Simulation summary

ruthenium (Ru) in P63/mmc, ordered alloy with yttrium at a site fraction x = 1/16 on the ruthenium sublattice, neutral Ru15Y cell of symmetry P-6m2 by RPBE => mean lattice parameter ⟨a⟩ (host-cell basis) 2.769 Å, mean cell parameter c, normalised to the host cell 4.404 Å
tungsten (W) in Im-3m, ordered alloy with nickel at a site fraction x = 1/16 on the tungsten sublattice, neutral W15Ni cell of symmetry Pm-3m by r2SCAN meta-GGA => mean lattice parameter ⟨a⟩ (host-cell basis) 3.150 Å